First-principles data

Calculations on the (11-20) surface of Li3As in P6/mmm (11.3 Å film) with PET-OMAD-S+D3(BJ) (machine-learned potential) yield a surface energy of 0.8 J/m².

Calculations on the rutile-type ZrO₂(100) surface (4.9 Å slab) with MACE-MPA-0+D3(BJ) (machine-learned potential) yield a surface energy of 1.2 J/m². As measured, ZrO2 (monoclinic, P21/c) has a mean surface energy of 2.9 J/m² (surface enthalpy, hydrated surface, averaged over facets, calorimetry on nanoparticles).